Simulation summary

1. AlSb (P63mc): AMSET without the carriers' screening of phonons (r2SCAN's bands fitted to HSE06's, with spin-orbit coupling) share of polar phonons in the pure crystal's scattering of electrons at 900 K 64 %, ratio of the best axis's peak power factor with electrons at 900 K by AMSET to the worst axis's at that doping 2.7, peak power factor with electrons at 900 K by AMSET along the best axis 150.2 μW/(cm K²), conductivity with 10¹⁹ electrons per cm³ at 900 K by AMSET 105 S/cm, mobility with 10¹⁹ electrons per cm³ at 900 K by AMSET 66 cm²/(V s)